* Ag2Al2TeS3 (C2, monoclinic): DFT (r2SCAN) high-frequency dielectric constant 5.89, ionic dielectric constant ε_ion 2.55, refr. index 2.43, Δn 0.091, reflectance R (hν < E_g) 0.173, electronic polarizability α_e 27.6 Å³ per formula unit
* BaGd2Si3O10 (P21/m, monoclinic): hybrid DFT (HSE06) high-frequency dielectric constant 3.00, refr. index 1.73, Δn 0.026, reflectance R (hν < E_g) 0.072, electronic polarizability α_e 21.2 Å³ per formula unit
* SrAg2P4O12 (P4/nbm, tetragonal): DFT (r2SCAN) high-frequency dielectric constant 2.83, ionic dielectric constant ε_ion 4.41, refr. index 1.68, Δn 0.005, reflectance R (hν < E_g) 0.065, electronic polarizability α_e 22.8 Å³ per formula unit
* CaSn(PO4)2 (C2/m, monoclinic): DFT (r2SCAN) high-frequency dielectric constant 2.83, refr. index 1.68, Δn 0.033, reflectance R (hν < E_g) 0.065, electronic polarizability α_e 13.7 Å³ per formula unit, frequency of the highest polar LO mode 1233 cm^-1